When Ti$_{5}$Ir$_{4}$Al in #123 is calculated with LDA, the density of states within about 0.2 eV of the Fermi level is 1.065 states/eV per atom. When Cd5ZnS5Se in P3m1 is calculated with DD-RSH-CAM, the calculated smallest direct gap is 2.745 eV.